Si dangling bond (backed by three O) with As in place of the Si near the interface of SiO2 on Si0.75Ge0.25(110) strained to Si, 4.3 Å deep in a-SiO2, measured from interface 2 | r2SCAN meta-GGA (remark: one site in one model; not checked against measurements) | passivation reaction energy (negative if exothermic) exchanging atoms with grey As and Si (Fermi level at mid-gap of Si0.75Ge0.25) 1.87 eV